Q: What does PET-OMAD-S (machine-learned potential) give for a neutral B interstitial defect (B$_\text{i}$) in SrAg$_3$Se$_3$ (R-3, no. 148) (28-atom supercell, elemental reference states)?
A: The formation energy is 0.16 eV.

Task: estimate the SevenNet-0 (machine-learned potential) result for a neutral Se vacancy (site 2 of 2) in VSe2 (P63/mmc) (36-atom cell, V-rich) (remark: doubtful: it includes the strain energy of another functional's geometry).
Answer: formation energy 0.17 eV